First-principles data

compound	symmetry	system	method	remark	result
dimolybdenum nitride (Mo$_2$N)	I4$_1$/amd, tetragonal	Ti diffusion via vacancies, substituting for Mo, as a complex with a vacant Mo site	r²SCAN	-	q$_{Bader}$(Ti) at the transition state 1.52 e; m_Ti at the TS 0.01 μ_B; defect relaxation volume in the saddle-point configuration 0.4 Å³; shortest Ti-N interatomic distance at the saddle point 1.99 Å
clean C54-TiSi$_2$(001)	-	surface Ti atom (bonded to H and 7 Si, and to C and Ga of the adsorbate; level with the adsorbate-free surface's top heavy atom) beside reacted GaMe3 (split into C2H6Ga (on Si and Ti) and CH3 (on Si and Ti)), at a coverage of 0.64/nm²	r2SCAN on r2SCAN+rVV10 geometries	the thin slab distorts; the surface is metastable, as it has a lower form; other products may be lower	atoms-in-molecules (AIM) charge on Ti in the ground state 1.24 e; net Bader charge of the core-ionized titanium atom, core-hole charge included 0.84 e
amorphous Ru$_{37}$Ta$_{37}$N$_{26}$ with one Ta atom replaced by Ti	-	mean of the per-site values	r²SCAN	a learned potential made the glass	atoms-in-molecules (AIM) charge on Ti 1.64 e; volume enclosed by the zero-flux surfaces around Ti 9.3 Å³; Ti magmom 0.0 μ_B; minimum interatomic distance to Ti 2.02 Å
anatase TiO$_2$(001) hydroxylated to 4.7 terminal OH groups/nm²	-	surface Ti atom (bonded to 6 O; 1.5 Å below the adsorbate-free surface's top heavy atom) beside the adsorbed product of the step O-TiCl3* + H2O → O-TiCl2(OH)* + HCl (earlier: TiCl4 binds at O-H and loses Cl as HCl), at a coverage of 0.78/nm²	r2SCAN on r2SCAN+rVV10 geometries	the real surface's full reconstruction is left out; the product may have lower forms	atoms-in-molecules (AIM) charge on Ti in the ground state 2.33 e; net Bader charge of the core-ionized titanium atom, core-hole charge included 2.12 e
gaseous titanium tetrabromide (TiBr4)	-	Ti atom (bonded to 4 Br), molecule in isolation	r2SCAN on r2SCAN+rVV10 geometries	-	atoms-in-molecules (AIM) charge on Ti in the ground state 1.83 e; net Bader charge of the core-ionized titanium atom, core-hole charge included 1.53 e
α-cristobalite SiO2(101) with 4.9 single silanols per nm²	-	Ti atom (bonded to 4 I, and to O of the surface) of intact adsorbed TiI4, coverage 0.61 per nm²	r2SCAN on r2SCAN+rVV10 geometries	-	atoms-in-molecules (AIM) charge on Ti in the ground state 1.72 e; net Bader charge of the core-ionized titanium atom, core-hole charge included 1.39 e; screening electrons gained by the adsorbate with the core hole (Bader count, which overstates charge transfer) 0.10
aluminum antimonide (AlSb)	F-43m, cubic	substitutional Ti on the Al site at the (111) intrinsic stacking fault, charge state +1	r2SCAN (VASP)	-	Q$_{Bader}$(Ti), site nearest the fault plane 1.3 e; closest titanium–antimony contact at the position nearest the plane of the fault 2.703 Å; distance of the Ti atom from its nominal position when occupying the site nearest the fault plane 0.03 Å; Bader charge on Ti in the bulk-like region far from the fault 1.3 e; d$_{min}$(Ti–Sb) far from the fault 2.700 Å; Ti off-site displacement (far from the fault plane) 0.00 Å
Ti interstitial in a-TiSi	-	starting positions at the largest voids, after relaxation, mean over sites	r²SCAN	a learned potential made the glass	q$_{Bader}$(Ti) at the energy minimum 1.06 e; atoms-in-molecules (AIM) volume of Ti at its stable site 11.0 Å³; magnetic moment of Ti at rest 0.0 μ_B; distance from Ti to its nearest neighbor at rest 2.46 Å
bare, unpassivated (100) TiN	-	surface Ti atom (bonded to 5 N, and to F of the adsorbate; 0.1 Å above the adsorbate-free surface's top heavy atom) beside adsorbed atomic F, at a coverage of 0.86/nm²	r2SCAN on r2SCAN+rVV10 geometries	-	atoms-in-molecules (AIM) charge on Ti in the ground state 2.04 e; net Bader charge of the core-ionized titanium atom, core-hole charge included 1.68 e